Simulation summary

zinc-blende CdS, +1.5% strain applied along the [001] axis; GW (G₀W₀@PBE); calculated band gap: 1.90 eV [lab value: unstrained CdS (zincblende, F-43m): band gap = 2.4 eV (300 K, direct)]